Simulation summary

rev-vdW-DF2 run on surface reaction SiBr₃CH₃(a) → SiBr₃(a) + CH₃(a) on (Sc,Si)-terminated ScSi(010) in the c < a < b axis convention (remark: this method missed its lab check; it probably has a faster way to split; only an estimate, as no saddle converged; a reactant or product has no intact minimum) finished: apparent activation barrier, referenced to the gas-phase reactant = -1.48 eV
RPBE//rev-vdW-DF2 run on reaction Ti(C6H6)2* → Ti(cyclo[CCHCHCHCHCH])(C6H6)* + H* on Si-terminated C54-TiSi2(111) precovered with 7.7 CH3 per nm², 1.82 nm² of surface per periodic cell (remark: the surface itself rearranges; the layer rearranges into a higher form than its reference, and a lower one may exist; the barrier may be too low, as DFT didn't follow the whole path) finished: apparent activation barrier, referenced to the gas-phase reactant = 4.68 eV